Ni (nickel), (111) surface plane, 6.1 Å film
functional: PBE
surface energy per unit area: 1.93 J/m²
experiment: Ni (Fm-3m): mean surface energy = 1.9 J/m² (solid-vapour, near melting point)

monoclinic K$_5$SnAs$_3$ (P2$_1$/c)
functional: LDA
calculated largest eigenvalue gap in the neighborhood of the Fermi level: 0.440 eV
calculated ε(lowest unoccupied) − ε(highest occupied): 0.440 eV